Computed values

We ran B3LYP-D4/C-PCM on the second transition state in the aqueous cleavage of the Si-O bond of Si(OH)2-O in the ring Si(OH)2O(Si(OH)2O)3 (a cluster model of SiO2) by water (helped by H3PO4) (3 further explicit waters, etchant at 1 mol/L, associative path; at this point: Si-O breaks and 3 H transfers) and found that its Si-O distance (bond to the leaving group) is 1.935 Å and its magnitude of the imaginary frequency is 527 cm-1.
When the cleavage of the Si–O bond by aqueous H$_2$F$_3$⁻ in the Si(OH)$_2$F-OSi(OH)$_3$ cluster model of SiO$_2$ (extra explicit waters: 3, etchant: 1 M, mechanism: associative) is calculated with ωB97M-V/SMD//B3LYP-D4 (remark: this method missed its lab check), the Gibbs energy barrier at 25 °C (largest rise from the reactants or any minimum reached first) is 21.6 kJ/mol, the log10 of the Eyring rate per bond in s⁻¹ (25 °C, 1 mol/L of etchant) is 9.0 and the log10 of the second-order Eyring rate constant per bond in L mol⁻¹ s⁻¹ (25 °C, dilute limit) is 9.3.
We ran a collision-limit estimate on PBE0-D3(BJ) on the gas-phase reaction Co(allyl)(CO)3 → Co(CO)3 + allyl (remark: not checked against measurements) and found that its log10 of an upper bound on the high-pressure rate constant in s⁻¹ (200 °C) is -2.6, its log10 of an upper bound on the high-pressure rate constant in s⁻¹ (300 °C) is 1.4 and its log10 of an upper bound on the high-pressure rate constant in s⁻¹ (400 °C) is 4.1.
We ran RPBE at r2SCAN's lattice on a pair made of the H interstitial and substitutional C on the O site (H$_\text{i}$–C$_\text{O}$) in Hf1 O2 (space group Pca2$_1$) (charge -1, at a 4-fold site of O, C1 symmetry, local vibrational mode: the 3rd highest of 3) (remark: its lab check passed, but had no case like this; may lie within the host's longitudinal optical band) and found that its harmonic wavenumber is 800 cm-1.
We ran HSE06 + Boltzmann transport with a constant mean free path on L12 Al$_3$Lu (r2SCAN lattice parameters and atomic positions) (remark: not checked against measurements) and found that its transverse orbital magnetoresistance Δρ/ρ (averaged over three axes, with field times mean free path at 100 T nm) is 0.82 %, its transverse orbital magnetoresistance Δρ/ρ (averaged over three axes, with field times mean free path at 1000 T nm) is 21 %, its longitudinal orbital magnetoresistance Δρ/ρ (averaged over three axes, with field times mean free path at 100 T nm) is 0.41 % and its longitudinal orbital magnetoresistance Δρ/ρ (averaged over three axes, with field times mean free path at 1000 T nm) is 12 %.
When an N atom (in a molecule with no bond to the surface; bonded to 2 C and Si) of intact adsorbed SiH2(NEt2)2 on amorphous SiO2 with 4.1 OH per nm² (coverage 0.69 per nm²) is calculated with PBEsol ΔSCF on r2SCAN+rVV10 geometries (remark: its lab check passed, but had no case like this; one small patch, and a learned potential made the glass; the surface is metastable, as it has a lower form), the core-level N 1s binding energy (from the vacuum level of the adsorbate-free surface, calibrated to one measured line) is 403.61 eV.
We ran DD-PBE0 on HSE06 geometries on a pair made of a missing O atom and substitutional Al on the Hf site (VO–AlHf) in ordered Hf$_{0.5}$Zr$_{0.5}$O$_2$ (space group Pc) (ferroelectric orthorhombic phase with alternating (001) planes of Hf and Zr, q = 0, S = 1/2, at the O site neighboring 2 Hf and 2 Zr at 2.19 Å on average, near-C1 symmetry) and found that its net spin on all the Al atoms is 0.00 electrons, its net spin on all the Hf atoms is 0.28 electrons, its net spin on all the O atoms is 0.31 electrons and its net spin on all the Zr atoms is 0.41 electrons.
When interstitial Mo in α-Ga2O3 (space group R-3c) is calculated with r2SCAN meta-GGA (remark: the spin is unsure; a lower state may be missing; the guest may have taken a host atom's site), the unpaired electrons (charge +6) is 0.0, the unpaired electrons (charge +5) is 1, the unpaired electrons (charge +4) is 2, the unpaired electrons (charge +3) is 3, the local moment on the Mo atom (charge +5, in its PAW sphere) is 0.85 μB and the local moment on the Mo atom (charge +4, in its PAW sphere) is 1.69 μB.